Calculations on triclinic thulium bismuth oxide (Tm3Bi13O24) in P1, no. 1 with DFT-r2SCAN yield a bulk modulus K of 52 GPa. Calculations on tetragonal chromium molybdenum oxide (Cr2MoO6) in P-421m, no. 113 with r²SCAN+U yield a ρ of 5.34 g cm⁻³, a ΔE vs. competing phases of 51 meV atom⁻¹ and a density of states at the Fermi level of 0.05 per eV per atom. Calculations on Pb12Ti11TcO35F in Fmm2 with DFT-r2SCAN yield a ΔE_f of -2.5 eV per atom. Calculations on Na3Pr2YO6 in C2/m with r²SCAN+rVV10 yield an electron DOS mass of 1.82 m0, a hole density-of-states effective mass of 10.77 m0, a minimum interband spacing to the next-higher band over near-edge electron states of 0.43 eV, a minimum directional electron effective mass of 0.84 m0, an electron effective mass in the heaviest direction of 1.18 m0 and an absolute CBM offset between spin channels of 0.00 eV. Calculations on orthorhombic SmSrSbS4 in Pnma, no. 62 with the study of doping limits (r²SCAN+rVV10, against HSE06's band edges) yield a Fermi-level limit for hole doping, measured upward from the top of the valence band of 0.43 eV, an n-type doping limit below the conduction band minimum of 0.86 eV and a min(n-type doping limit below CBM, p-type doping limit above VBM) of 0.43 eV. Calculations on trigonal potassium silicide (KSi2) in P-3m1, no. 164 with DFT-r2SCAN yield a ΔE_f of 0.0 eV per atom. Calculations on HfSn2O6 in P42/mnm with evGW0 from r²SCAN yield an evGW0 direct band gap of 4.88 eV. With DFT-r2SCAN, we obtain for the (010) face of orthorhombic osmium gallium silicide (Os2Ga5Si) in Pnnm, no. 58 a surface energy σ of 1.1 J m-2. Calculations on hexagonal intermetallic Ir2Sn3 in P63/mmc, no. 194 with DFT-r2SCAN yield a ΔE_f of -0.3 eV per atom. With DFT-r2SCAN, we obtain for trigonal platinum gallium germanide (Pt3Ga5Ge) in P3m1, no. 156 a shear modulus μ of 20 GPa and an E-modulus of 58 GPa. With r²SCAN+U, we obtain for γ-VLi3O4 a bulk modulus K of 67 GPa. Calculations on orthorhombic strontium tin nitride (Sr7SnN6) in Pbcn, no. 60 with DFT-r2SCAN yield a V/N of 20 Å³ per atom. With r²SCAN+rVV10, we obtain for Li2TlCa4InO8 in Cmmm a ρ of 5.10 g cm⁻³, a ΔE vs. competing phases of 27 meV atom⁻¹ and a cohesive energy of 4.94 eV per atom. With r²SCAN+rVV10, we obtain for cubic lead tin telluride (PbSn3Te4) in Pm-3m, no. 221 a ΔE_f of -0.3 eV per atom. With DFT-r2SCAN, we obtain for the (100) face of orthorhombic intermetallic CuZn2Al in Pmm2, no. 25 a surface energy σ of 0.6 J m-2. Calculations on the (10-1) face of monoclinic Cs12H11FS6Se4Te in Pm, no. 6 with r²SCAN+rVV10 yield a surface energy σ of 0.2 J m-2. Calculations on the (001) surface of K3NaFe2O8 in C2/c (on: anion) with DFT-r2SCAN yield a H adsorption energy at an anion site of -1.09 eV. With DFT-r2SCAN, we obtain for the (001) face of tetragonal cobalt gallium antimonide (Co3Ga2Sb) in P4/nmm, no. 129 a work function φ of 4.5 eV. With r²SCAN+U, we obtain for hexagonal cesium vanadium fluoride (CsVF3) in P63/mmc, no. 194 a weighted surface energy of the Wulff shape of 0.26 J m-2, an area fraction of the dominant facet family in the Wulff shape of 81 %, a Wulff shape flatness of 1, an elongation of the equilibrium crystal shape of 4, a Wadell sphericity of the Wulff polyhedron of 0.75 and a formation energy of a 5 nm nanoparticle of -2.969 eV per atom. Calculations on the (131) face of orthorhombic terbium cobalt germanide (TbCoGe2) in Cmcm, no. 63 (spin-unpolarized) with DFT-r2SCAN yield a surface energy σ of 1.2 J m-2. With DFT-r2SCAN, we obtain for the (001) surface of Zr3AlGe2Si3 in Cmcm a surface energy σ of 1.5 J m-2. With DFT-r2SCAN, we obtain for the (110) surface of Ba31CaTi7SiN32 in P1 a surface energy σ of 0.6 J m-2. With PBE0, we obtain for monoclinic calcium magnesium tungsten oxide (CaMgW2O8) in P21/c, no. 14 a calculated band gap E_g of 7.2 eV. Calculations on cubic intermetallic TiNiSn in F-43m, no. 216 with LAK yield a calculated band gap E_g of 0.6 eV.